Calculated properties

Task: estimate the PET-OMat-S (machine-learned potential) result for cubic N1 Sn3 Tl1 (Pm$\bar{3}$m).
Answer: lowest zone-centre optic mode frequency (negative when imaginary) -249.9 cm-1

Q: What does rev-vdW-DF2 give for LiI (I4/mmm)?
A: The calculated density is 3.503 g/cm^3, the mean nearest-neighbour (NN) spacing is 2.826 Å, the unit-cell edge length a is 4.097 Å, the lattice parameter c is 15.12 Å and the average I-site bond length (5 nearest neighbors) is 2.915 Å.
As measured, LiI (Fm-3m) has a density of 4.06 g/cm³ (298 K).

Task: estimate the DFT (PBE) result for cubic B1 Fe4 Mg8 (Fd$\bar{3}$m).
Answer: maximum site-projected spin moment 2.130 μB

Q: What does DFT-LDA give for rhombohedral C2 Nb1 Ta1 (R$\bar{3}$m)?
A: The mean density of states in a window of roughly ±0.2 eV centred on E$_F$ is 0.336 states/eV per atom and the mean magnitude of the group velocity on the Fermi surface is 7.524 10⁵ m/s.